DFT results

HSE06 run on Hf2Se3(010) surface (C2/c), 11.1 Å film finished: vacuum work function = 4.01 eV
r²SCAN+D3(BJ) run on MoNbS8W2 (Imm2), neutral S vacancy (site 3 of 4), 24-atom cell finished: mean outward displacement of first-shell atoms from the defect site = -0.033 Å, displacement d_max of the most displaced host atom = 0.039 Å
HISS+SOC run on CdCs2GeTe4 (I-42m) finished: electron band mass = 0.43 mₑ
BEEF-vdW run on IrScSn(10-10) surface (P-62m), 13.0 Å film finished: average DOS within approximately ±0.2 eV of the Fermi level = 0.622 states/eV per atom
r²SCAN+SOC run on Sn5Sr3 (Cmcm), Ga replacing Sn (11-fold site), 1 in 20 (remark: doubtful: it includes the strain energy of another functional's geometry) finished: energy of substitution = 0.12 eV
PBEsol run on AgAu2Mg4Rh(11-20) surface (R-3m), 9.1 Å film (remark: doubtful) finished: average DOS within approximately ±0.2 eV of the Fermi level = 0.461 states/eV per atom
r²SCAN+D3(BJ) run on Bi2S3Sb2Te3 (P2/m), sheet, 1 layer finished: formation energy per atom = -0.22 eV atom⁻¹
r2SCAN run on Cd4SeTe6Zn3 (R3m), Sb replacing Te (site 3 of 6), 1 in 18 finished: lattice parameter a = 4.440 Å, c-axis length = 77.10 Å, mean dopant–neighbour distance over the 4 closest atoms = 2.705 Å, volumetric strain based on volume per atom = -0.192 %
HSE06 run on copper(III) oxide(110) surface (Fdd2), 3.7 Å film finished: calculated E_g^dir = 1.349 eV
r2SCAN run on Ga12Mn (Im-3) (remark: doubtful; without LO-TO splitting) finished: highest phonon wavenumber at q = 0 (without LO–TO splitting) = 176 cm^-1
WC run on CuMgNiY (F-43m) (remark: doubtful: it includes the strain energy of another functional's geometry) finished: formation energy per atom = -0.23 eV atom⁻¹
Stillinger-Weber (force field) run on Cd2Hg3S3Se2 (Imm2) (remark: without LO-TO splitting) finished: highest phonon wavenumber at q = 0 (without LO–TO splitting) = 355 cm^-1
LDA run on Bi4CN35 (P1) finished: largest atomic spin magnetic moment = 0.311 Bohr magnetons
HSE06 run on As2BRb3(110) surface (C2/c), 6.5 Å film finished: electron affinity χ = 1.42 eV
r2SCAN run on PdHg (P213), (001) surface, 13.0 Å film finished: vacuum work function = 4.47 eV
PBEsol run on InB4P5 (Imm2), Si substituting for In, 1 in 5 (remark: doubtful: it relaxed to a cell whose proportions differ from the given one's by over 8%) finished: average DOS within approximately ±0.4 eV of the Fermi level = 0.110 states/eV per atom